Simulation summary

Within PBEsol, monoclinic Cs2Li3I5 in C2/m, no. 12 (at 2 gigapascals) is found to have a volume of 33.1 Å3/atom. PdAlTe4 in C2/m (-2.4% biaxial strain in the (001) plane) was studied in PET-OMAD-S (machine-learned potential), where its strain energy E_s equals 10.04 meV per atom and its mean in-plane stress σ_∥ (positive = tensile) equals -2.864 GPa. Within r2SCAN, LaNi2Ga in R-3m is found to have an average DOS within approximately ±0.2 eV of the Fermi level of 0.684 states/eV per atom, a mean magnitude of the group velocity on the Fermi surface of 4.048 10⁵ m/s, a direction-averaged Drude plasma frequency of 4.863 eV, a ħω_p,ab of 5.309 eV, an unscreened plasma frequency along c of 3.821 eV and a product of resistivity and electron mean free path, averaged over directions of 10.91 10⁻¹⁶ Ω m². cubic Mg2Sc6C in Fm-3m, no. 225 was studied in r2SCAN+rVV10, where its average DOS within approximately ±0.2 eV of the Fermi level equals 0.987 states/eV per atom. GaSbAs2 in R-3m was studied in r2SCAN, where its computed band gap equals 0.00 eV. Within PBEsol, tetragonal AgMg2GaTe4 in I-42m, no. 121 is found to have an elastic modulus C13 of 35.49 GPa, an elastic modulus C33 of 52.79 GPa, an elastic modulus C44 of 17.82 GPa, a Hill-averaged Poisson ratio of 0.351, a longitudinal sound velocity v_l (polycrystalline) of 3.517 km/s and a transverse sound velocity v_t of the polycrystalline aggregate of 1.685 km/s. Within r2SCAN, Sc6TaSbO2 in Fm-3m is found to have an average DOS within approximately ±0.2 eV of the Fermi level of 1.183 states/eV per atom. Within HSE06, orthorhombic Ca2AgAu5Ga4 in Immm, no. 71 is found to have an average DOS within approximately ±0.4 eV of the Fermi level of 0.286 states/eV per atom, a highest Gamma-point phonon wavenumber of the calculated cell of 225.8 cm⁻¹ and a mixing energy relative to CaAg3Ga2 and CaAu3Ga2 in the Cmmm structure of -12.51 meV per atom.